Computed values

Q: What does r²SCAN+rVV10 give for the (2-1-13) surface of Cs2NaMo3O9F3 [R3] (remark: perhaps lowered by a distortion)?
A: The specific surface energy is 0.53 J m-2.

Task: estimate the r²SCAN+rVV10 result for the (101) surface of C30H10O2N10S12 [P-1].
Answer: specific surface energy 0.17 J m-2

Q: What does r2SCAN give for the (001) surface of RbK5Si6B18 [Cm] (remark: may be polar)?
A: The specific surface energy is 0.82 J m-2.

Task: estimate the r2SCAN result for the (111) surface of NbMnAs [Pnma].
Answer: specific surface energy 1.60 J m-2

Task: estimate the r2SCAN result for the (11-20) surface of ScCrS3 [P6322].
Answer: specific surface energy 0.83 J m-2

Q: What does r2SCAN give for a NbV2Mn6(133) slab [Fmmm]?
A: The specific surface energy is 1.93 J m-2.

Q: What does r²SCAN+rVV10 give for a BiHg3Se4Br(11-23) slab [P63mc]?
A: The specific surface energy is 0.42 J m-2.

Q: What does r²SCAN+rVV10 give for an AgCu2AsS4(103) slab [I-42m]?
A: The specific surface energy is 0.56 J m-2.

Task: estimate the r2SCAN result for a CeReRuB6(130) slab [Imm2].
Answer: specific surface energy 2.30 J m-2

Task: estimate the r2SCAN result for a ScPtAl(110) slab [I4mm].
Answer: specific surface energy 1.12 J m-2

Q: What does r2SCAN give for a Cr2FeP3(021) slab [Pnma]?
A: The specific surface energy is 1.67 J m-2.

Q: What does r2SCAN give for the (112) surface of V4MnFe3 [P-4m2]?
A: The specific surface energy is 2.60 J m-2.

Task: estimate the r²SCAN+rVV10 result for the (010) surface plane of kravtsovite (PdAg2S).
Answer: specific surface energy 0.99 J m-2

Q: What does r²SCAN+rVV10 give for a TlGaSe2(110) slab [C2/c]?
A: The specific surface energy is 0.21 J m-2.

Task: estimate the r2SCAN result for the (104) surface of Mo3Mn [P4/nmm].
Answer: specific surface energy 2.65 J m-2

Q: What does r2SCAN give for the (021) surface of SrCo5P3 [Cmcm]?
A: The specific surface energy is 1.77 J m-2.

Q: What does r2SCAN give for a LiMgHf2Ir2AlSn(0001) slab [R3m] (remark: may be polar)?
A: The specific surface energy is 1.70 J m-2.

Task: estimate the r2SCAN result for a Mg2V3O8(10-13) slab [P63mc] (remark: may be polar).
Answer: specific surface energy 1.07 J m-2

Task: estimate the PBEsol result for a Ca2CoPd2Si(20-1) slab [C2/m] (ISPIN = 1).
Answer: specific surface energy 1.18 J m-2

Task: estimate the r2SCAN result for an Al3MoSi2O10(001) slab [Pm].
Answer: specific surface energy 0.89 J m-2

Q: What does r2SCAN give for a La6CoIn2(20-1) slab [I4/mmm] (ISPIN = 1)?
A: The specific surface energy is 0.59 J m-2.

Task: estimate the r2SCAN result for a Zn5MnO5(OH)6F(11-21) slab [P3m1] (ISPIN = 1).
Answer: specific surface energy 0.41 J m-2

Task: estimate the r2SCAN result for a Zr4V3CrAs4(102) slab [P21/m].
Answer: specific surface energy 1.87 J m-2

Task: estimate the r²SCAN+rVV10 result for a ScBePS(01-12) slab [P3m1].
Answer: specific surface energy 0.84 J m-2

Q: What does r2SCAN give for a ScCuSi(11-20) slab [P-62m]?
A: The specific surface energy is 1.86 J m-2.

Task: estimate the r²SCAN+rVV10 result for a TlCd5O(OH)6F5(10-2) slab [P1].
Answer: specific surface energy 0.75 J m-2

Q: What does r2SCAN give for a Fe6CoRh5(100) slab [Immm]?
A: The specific surface energy is 2.15 J m-2.

Task: estimate the r2SCAN result for the (10-14) surface of ZrTiMn4 [R3m].
Answer: specific surface energy 2.05 J m-2

Task: estimate the r2SCAN result for a Ta4Mn5CoAl2(113) slab [Amm2].
Answer: specific surface energy 2.65 J m-2

Q: What does r2SCAN give for a MnFe8(211) slab [I4/mmm]?
A: The specific surface energy is 2.54 J m-2.

Task: estimate the r2SCAN result for a LiAgTi2N2S2(013) slab [Pmm2].
Answer: specific surface energy 0.83 J m-2

Task: estimate the PBEsol result for a MnThN3(110) slab [Pm-3m] (remark: perhaps lowered by a distortion).
Answer: specific surface energy 1.11 J m-2